{"formula": "zirconium vanadium carbide Zr3VC4", "sg": "Pm-3m, cubic", "case": "(110) plane strained biaxially by -1%", "xc": "PET-OMat-S (machine-learned potential)", "energy relative to the unstrained cell [meV/atom]": 3.815, "mean in-plane stress, positive in tension [GPa]": -5.100}
{"formula": "hafnium titanium zirconium oxide HfTiZr2O8", "sg": "I-42m, tetragonal", "case": "+1.5% [001] uniaxial strain, lateral dimensions fixed", "xc": "PET-OMat-S (machine-learned potential)", "energy relative to the unstrained cell [meV/atom]": 2.158, "uniaxial stress, positive in tension [GPa]": 3.938}
{"formula": "LiAsF6", "sg": "R-3", "case": "-3% uniaxial strain along [11-20], other dimensions held", "xc": "PET-OMAD-S (machine-learned potential)", "energy relative to the unstrained cell [meV/atom]": 1.171, "uniaxial stress, positive in tension [GPa]": -1.065}
{"formula": "KIn2CP", "sg": "P4mm, tetragonal", "case": "(110) in-plane biaxial strain of -2.25%, no out-of-plane cell relaxation", "xc": "r2SCAN", "energy relative to the unstrained cell [meV/atom]": 8.163, "mean in-plane stress, positive in tension [GPa]": -2.261}